Computed values

When a single gas-phase pair of neutral Mg and Ta atoms (lowest unrestricted SCF solution located) is calculated with scalar-relativistic PBE0 (remark: unlike r2SCAN's), the 2M_S at R = 0.3 Å is 1 and the 2M_S at R = 0.6 Å is 1.